formula; case; theory; remark; strain derivative of the defect formation energy, dE_f/dε, for biaxial tension in the (001) plane, q = -1, E_F at the VBM [meV/%]; dE_f/dε (uniaxial stress ∥ [100], tensile ε > 0, q = -1, E_F = E_VBM) [meV/%]
baddeleyite-type HfO2; Ni-for-Hf substitution (Ni_Hf), in its lowest form at each charge; HSE; "the spin is unsure; the supercell may bias an open shell's anisotropy; not checked against measurements"; 65; -21